Simulation summary

Crystal  Space group  Functional  Remark  Result
ZnAg3  Pm-3m, No. 221  revPBE  -  mean Fermi velocity 11.93 10⁵ m/s
Al2Ga  I4/mmm, No. 139  PBE+D2  doubtful  mean Fermi velocity 11.72 10⁵ m/s
beta-zirconium monosilicide  -  DFT (PBE)  doubtful  mean Fermi velocity 4.861 10⁵ m/s
InAg  P3m1, No. 156  rSCAN  -  mean Fermi velocity 10.12 10⁵ m/s
B2 CoFe  Pm-3m  PW91  doubtful  mean Fermi velocity 3.439 10⁵ m/s
In3La  Pm-3m, No. 221  vdW-DF-C09  doubtful  mean Fermi velocity 4.922 10⁵ m/s
TiS (titanium monosulphide)  P-6m2, No. 187  PW91  -  mean Fermi velocity 2.275 10⁵ m/s
L12 Ni3Pt  Pm-3m, No. 221  DFT (LDA)  doubtful  mean Fermi velocity 2.137 10⁵ m/s
hcp Rh  P63/mmc  RPBE  doubtful  mean Fermi velocity 3.879 10⁵ m/s
3R-niobium(IV) selenide  -  PBE+D3(BJ)  -  mean Fermi velocity 2.631 10⁵ m/s
NiCoFe  Imm2, No. 44  DFT (LDA)  -  mean Fermi velocity 2.059 10⁵ m/s; largest spin moment on one atom 2.069 μB
L11 NiCu  R-3m  DFT (PBE)  -  mean Fermi velocity 3.339 10⁵ m/s
TiTaSi2  Cmmm, No. 65  revPBE  doubtful  mean Fermi velocity 4.441 10⁵ m/s
awaruite (FeNi3)  -  vdW-DF-C09  doubtful  mean Fermi velocity 3.242 10⁵ m/s
NiCoGeSi  P4mm, No. 99  optB88-vdW  -  mean Fermi velocity 3.655 10⁵ m/s
NiPdCoMn  Pmm2, No. 25  DFT (PBEsol)  -  mean Fermi velocity 2.619 10⁵ m/s; spin polarisation near the Fermi level -39.98 %; largest spin moment on one atom 3.321 μB